compound	symmetry	system	theory	result
Mg2STe	R3m	-	r2SCAN+D3(BJ)	calculated Eg^dir 2.100 eV
VWS3Se	P3m1	on the lattice of TaWS3Se	v2-sregTM	density of states N(E) averaged over approximately EF ± 0.2 eV 0.198 states/eV per atom; spin polarization around the Fermi energy -66.36 %; highest spin moment of any atom 0.900 μB
Cu-Ir compound CuIr3	Cmmm, No. 65	-1.2% [100] uniaxial strain	optB88-vdW	density of states N(E) averaged over approximately EF ± 0.2 eV 1.544 states/eV per atom; Fermi-surface average of vF 3.235 10⁵ m/s; elastic strain energy 1.926 meV atom⁻¹; uniaxial stress (+ tensile, − compressive) -3.929 GPa
Sr-Ca-Ag-Ga compound SrCa3Ag6Ga2	R3m, No. 160	-	N12	volume per atom 22 Å³/atom